Simulation summary

AuNiY₂ [P2₁/m, No. 11]
functional: r2SCAN meta-GGA
volume: 22.0 Å³ per atom

LiNi3Cl8 [C2/m]
functional: r²SCAN+U+rVV10
net moment: 0.42 μB per atom